Simulation summary

Calculations on the (010) surface of MgBe2S3 (Cc) (10.9 Å film) with HLE17 yield an E_vac − E_CBM of 3.02 eV.
Calculations on neutral antisite gallium on the aluminum sublattice (site 3 of 3) in Al3Ga2InSb6 (Pm, monoclinic) (48 atoms/cell) with HISS yield a computed max. energy gap near EF of 1.588 eV and a computed energy gap between occupied and unoccupied states of 1.588 eV.
With r2SCAN+SOC, we obtain for Au2Mg2Y (I4/mmm, tetragonal) a density of states within about 0.2 eV of the Fermi energy of 0.500 states/eV per atom.
Calculations on the (10-10) surface of TaAu5 (P-62m) (4.3 Å film) with EAM (force field) yield a surface energy per unit area of 0.99 J/m^2.
With DFT (r2SCAN), we obtain for AuPb3 (I-42m, tetragonal) a density of states within about 0.4 eV of the Fermi energy of 0.452 states/eV per atom.
With hybrid DFT (HSE06), we obtain for GaLa3O (P4/mmm, tetragonal) a density of states within about 0.4 eV of the Fermi energy of 0.719 states/eV per atom.
With hybrid DFT (HSE06), we obtain for Ba2LiO6Ru (Fm-3m, cubic) a density of states within about 0.4 eV of the Fermi energy of 0.289 states/eV per atom, a spin polarization near the Fermi level of 98.85 % and a maximum local spin moment of 0.675 μ_B.
Calculations on a sodium substitutional on strontium in strontium yttrium oxide (Cmcm, orthorhombic) (on 1 of 4 sublattice sites) with DFT (r2SCAN) yield a net μ_spin per cell of 1 μ_B and a maximum local spin moment of 0.135 μ_B.
Calculations on CuHfPd(110) surface (P4/mmm, tetragonal) (slab thickness = 7.1 Å) with DFT (r2SCAN) yield an electron work function of 4.30 eV.
Calculations on Ba2FN2(010) surface (C2/c, monoclinic) (slab thickness = 4.1 Å) with r2SCAN+SOC yield a density of states within about 0.2 eV of the Fermi energy of 0.447 states/eV per atom.
With HSE12s, we obtain for Cs2O6PdTe(11-20) surface (P-3m1, trigonal) (slab thickness = 12.8 Å) an E_vac − E_CBM of 3.67 eV.
Calculations on a neutral C vacancy in Ti3TaC (C2/m) (30-atom cell) with DFT (r2SCAN) yield an avg. 1NN radial relaxation around the defect (+ outward, − inward) of 0.014 Å and a maximum change in position of a host atom of 0.079 Å.
Calculations on Ba4Bi4MgZn (I222, orthorhombic) with DFT-LDA yield a computed band gap Eg of 0.54 eV.
With AM05, we obtain for a silver substitutional on nickel (site 6 of 7) in Co6CuNi7 (P3m1, trigonal) (dopant: Ag, 4.76%) a density of states within about 0.4 eV of the Fermi energy of 1.153 states/eV per atom, a spin polarization near the Fermi level of -63.53 %, a net μ_spin per cell of 41.03 μ_B and a maximum local spin moment of 1.688 μ_B.
Calculations on a chlorine substitutional on sulfur in CNNaS (Pnma, orthorhombic) (on 1 of 8 sublattice sites) with HSE12s yield a computed max. energy gap near EF of 2.809 eV, a computed energy gap between occupied and unoccupied states of 2.677 eV, a net μ_spin per cell of 1 μ_B and a maximum local spin moment of 0.363 μ_B.
With B3PW91, we obtain for a gallium substitutional on indium in delafossite silver indium oxide (on 1 of 7 sublattice sites) a computed max. energy gap near EF of 1.989 eV and a computed energy gap between occupied and unoccupied states of 1.989 eV. Measurements on undoped AgInO2 (α, delafossite, R-3m) find a band gap of 1.9 eV.
With DFT (PBEsol), we obtain for Ga2PdSrZn (I-4m2, tetragonal) (remark: without LO-TO splitting) a maximum zone-center phonon frequency (no LO-TO splitting) of 197 cm^-1.
With rVV10, we obtain for Ta substituting for Zr (site 3 of 3) in HfZr3S6Se2 (P2/m) (1 in 6) a substitutional energy of 1.97 eV.
Calculations on a neutral hydrogen interstitial defect in FeO6Sr2Ta (Fm-3m, cubic) (30 atoms/cell) with r2SCAN+rVV10 (remark: not the ground state) yield a net μ_spin per cell of 14 μ_B and a maximum local spin moment of 4.054 μ_B.
With DFT (r2SCAN), we obtain for neutral antisite zirconium on the tin sublattice in AlSn2Zr5 (C2/c, monoclinic) (32 atoms/cell) an avg. 1NN radial relaxation around the defect (+ outward, − inward) of -0.025 Å and a maximum change in position of a host atom of 0.176 Å.
Calculations on an antimony substitutional on selenium (next to 1 Si and 1 Sn) in Ge2Se8SiSn (P2, monoclinic) (on 1 of 16 sublattice sites) with DFT (r2SCAN) yield a substitutional energy of 1.59 eV.
With hybrid DFT (HSE06), we obtain for a scandium substitutional on zirconium in K2Li2Te4Zr (C222, orthorhombic) (on 1 of 4 sublattice sites) (remark: doubtful) a net μ_spin per cell of 1 μ_B.
With HISS, we obtain for lanthanum yttrium sulfide(010) surface (P2_1/m, monoclinic) (slab thickness = 11.9 Å) a computed band gap Eg of 2.72 eV.
With hybrid DFT (HSE06), we obtain for Ge2Sn(110) surface (Cmcm, orthorhombic) (H-terminated 8.2 Å slab) an E_vac − E_CBM of 3.35 eV.